compound & space group & theory & remark & result \\
\hline
CaHfSi2O7 & C2 & DFT-r2SCAN & - & B0 152 GPa \\
Sn3WO6(12-32) slab & R-3 & HSE06, as a correction to r2SCAN & a learned potential puts a cut that couldn't be used 0.24 J/m² lower & HSE06 ionisation potential (IP) for the lowest-energy facet 5.20 eV; E_vac − EC (HSE06) 4.02 eV \\